Crystal, Symmetry, Case, Functional, Remark, Principal ⁷³Ge hyperfine value (smallest in size) [MHz], Principal ⁷³Ge hyperfine value (middle in size) [MHz], Principal ⁷³Ge hyperfine value (largest in size) [MHz]
rutile GeO2, P42/mnm, "N on O's site, charge +2, spin 1/2, about C1 symmetry, nucleus: Ge with 6 O at 1.81 to 1.98 Å, 2.72 Å from the atom with the most spin", DFT-HSE06, this charge is never the stable one; the isotropic part lacks core polarization, -10.7, -10.8, -13.8
zinc-blende Si0.5Ge0.5, -, "Cu(Si) defect, an ordered alloy, charge 0, spin 1/2, about Cs symmetry, nucleus: Ge with 1 Cu at 2.33 Å and 3 Si at 2.38 to 2.41 Å, 3.85 Å from the atom with the most spin", DFT-HSE06, "not the lowest state that a search found; not HSE06's ground state; probably depends on the cell's size; a mean over unlike nuclei or directions; sensitive to the k-mesh; rough, as it's sensitive to the k-mesh; the isotropic part lacks core polarization", -23.0, -23.4, -37.9